Compound; Case; Method; Remark; Result
a-Al–O (40 at.% Al and 60 at.% O); S atom occupying an Al site (SAl), average over sites; HSE06; "this method missed its lab check; a learned potential made the glass; only 3 of 6 sites gave a value; often inside a band"; "ε_vert(+1→+2) − E_VBM -0.81 eV; vertical (Franck–Condon) +1 → +2 transition level below the CBM 6.31 eV"
a-Hf₀.₆₁La₀.₃₉O₁.₈₀₅; -; r2SCAN+rVV10; a learned potential made the glass; "mass density ρ_m 8.050 g/cm^3; modulus of elasticity in tension 107.655 GPa; cation coordination number (mean) 6.481; average bond length d_avg 2.264 angstrom; E_form -3.755 eV/atom"
a-Ta₀.₆La₀.₂₃Al₀.₁₇O₂.₁; -; r2SCAN+rVV10; a learned potential made the glass; "mass density ρ_m 6.998 g/cm^3; modulus of elasticity in tension 91.725 GPa; cation coordination number (mean) 6.036; average bond length d_avg 2.111 angstrom; E_form -3.249 eV/atom"
a-Ti₀.₄₃Nb₀.₂₉Si₀.₂₈O₂.₁₄₅; -; r2SCAN+rVV10; "a learned potential made the glass; this method failed its lab check; its conductivities tend to be low"; "Allen–Feldman κ at 100 K 0.429 W m-1 K-1; Allen–Feldman κ at 150 K 0.600 W m-1 K-1; Allen–Feldman κ at 200 K 0.722 W m-1 K-1; Allen–Feldman κ at 250 K 0.812 W m-1 K-1; Allen–Feldman κ at 400 K 0.969 W m-1 K-1; Allen–Feldman κ at 500 K 1.02 W m-1 K-1"
amorphous Fe68B32; -; r²SCAN; "a learned potential made the glass; this method failed its lab check"; κ_ph at 300 K 0.89 W m-1 K-1
amorphous Si79Zr16Al5 oxynitride with 46% N; -; r2SCAN+rVV10; a learned potential made the glass; "Born effective charge averaged over Al atoms 2.80 e; Born effective charge averaged over N atoms -2.35 e; Born effective charge averaged over O atoms -1.98 e; Born effective charge averaged over Si atoms 3.31 e; Born effective charge averaged over Zr atoms 4.44 e"
a-MgSiTiOxNy (Mg:Si:Ti = 48:45:7, O:N = 88:12); -; r²SCAN; a learned potential made the glass; E_form -2.691 eV/atom
amorphous Ge20Se50Te30; -; r2SCAN+rVV10; a learned potential made the glass; "harmonic vibrational heat capacity per unit mass at 100 K 0.196 J g⁻¹ K⁻¹; harmonic vibrational heat capacity per unit mass at 150 K 0.229 J g⁻¹ K⁻¹; harmonic vibrational heat capacity per unit mass at 200 K 0.244 J g⁻¹ K⁻¹; harmonic vibrational heat capacity per unit mass at 250 K 0.253 J g⁻¹ K⁻¹; harmonic vibrational heat capacity per unit mass at 300 K 0.258 J g⁻¹ K⁻¹; harmonic vibrational heat capacity per unit mass at 400 K 0.263 J g⁻¹ K⁻¹"
a-C-H (43 at.% H, balance C, density 2.481 g/cm³); -; r2SCAN+rVV10; "a learned potential made the glass; the glass is under strong stress; this method failed its lab check; its conductivities tend to be low"; "Allen–Feldman κ at 100 K 0.406 W m-1 K-1; Allen–Feldman κ at 150 K 0.734 W m-1 K-1; Allen–Feldman κ at 200 K 1.05 W m-1 K-1; Allen–Feldman κ at 250 K 1.33 W m-1 K-1; Allen–Feldman κ at 400 K 1.96 W m-1 K-1; Allen–Feldman κ at 500 K 2.23 W m-1 K-1"
a-Hf₀.₆₈Zr₀.₁₉Ti₀.₀₇Sr₀.₀₆O₁.₉₄; -; r2SCAN with HSE06's shift; a learned potential made the glass; "calculated band gap energy by the Tauc method 4.686 eV; real part of the refractive index at 633 nm 2.126"
a-Zn₀.₅₄In₀.₃₁Al₀.₁₅O₁.₂₃; -; r2SCAN+rVV10; a learned potential made the glass; "Born effective charge averaged over Al atoms 2.72 e; Born effective charge averaged over In atoms 3.17 e; Born effective charge averaged over O atoms -2.05 e; Born effective charge averaged over Zn atoms 2.09 e"
a-Hf₀.₅₄Ti₀.₂₂Nb₀.₁₃Al₀.₁₁O₂.₀₁; -; r2SCAN+rVV10; a learned potential made the glass; "mass density ρ_m 7.062 g/cm^3; modulus of elasticity in tension 140.906 GPa; cation coordination number (mean) 5.990; average bond length d_avg 2.028 angstrom; E_form -3.457 eV/atom"
a-Si₀.₈Mg₀.₂O₁.₈; -; r2SCAN+rVV10; "a learned potential made the glass; this method failed its lab check; its conductivities tend to be low"; "Allen–Feldman (AF) thermal conductivity at T = 300 K 0.943 W m-1 K-1; thermal diffusivity κ/(ρc) at 300 K 0.517 mm²/s"
a-Ta₀.₈₇La₀.₀₇Hf₀.₀₆O₂.₄; -; r2SCAN+rVV10; "a learned potential made the glass; this method failed its lab check; its conductivities tend to be low"; "Allen–Feldman κ at 100 K 0.357 W m-1 K-1; Allen–Feldman κ at 150 K 0.477 W m-1 K-1; Allen–Feldman κ at 200 K 0.564 W m-1 K-1; Allen–Feldman κ at 250 K 0.627 W m-1 K-1; Allen–Feldman κ at 400 K 0.737 W m-1 K-1; Allen–Feldman κ at 500 K 0.774 W m-1 K-1"
a-SiCaOxNy (Si:Ca = 75:25, O:N = 49:51); -; r2SCAN+rVV10; a learned potential made the glass; "high-frequency dielectric constant 3.25; total static dielectric constant 8.83"
a-Al₀.₇₆Hf₀.₂₄O₁.₆₂; -; r2SCAN+rVV10; "a learned potential made the glass; this method failed its lab check; its conductivities tend to be low"; Allen–Feldman κ at 600 K 1.35 W m-1 K-1